Simulation summary

With r²SCAN-L, we obtain for Mg substituting for Zn (site 3 of 3) in Sc4AuZn3 in P4/mmm (1 in 12) a density of states within about 0.4 eV of the Fermi energy of 0.781 states/eV per atom.
With SOGGA, we obtain for In substituting for Sn in NiCuSn4 in P4/mmm (1 in 16) a density of states within about 0.4 eV of the Fermi energy of 0.406 states/eV per atom.
Calculations on Ta substituting for Ti in TiNi2Al3 in P4/mmm (1 in 4) with PBEsol yield a density of states within about 0.4 eV of the Fermi energy of 0.514 states/eV per atom.
Calculations on a Zn-on-Ni substitution in rhombohedral MgNi2In4 in R-3m, No. 166 (site fraction 1/8) with LDA yield a density of states within about 0.4 eV of the Fermi energy of 0.449 states/eV per atom.